Calculated properties

Crystal; System; Method; Effective coordination number of Ba; Mean bond length of Ba [Å]; Effective coordination number of Hf; Mean bond length of Hf [Å]; Effective coordination number of O; Mean bond length of O [Å]
Ba-doped polar orthorhombic HfO2 (Pca2₁) with Ba on 6.25% of cation sites and charge-compensating vacancies on 3.12% of O sites; lattice-matched to the polar phase's (111) plane under 0% biaxial strain, own minimum-energy orientation, cation disorder from a single Hf30Ba2O62 SQS; r²SCAN+rVV10; 6.7; 2.599; 6.5; 2.125; 3.2; 2.125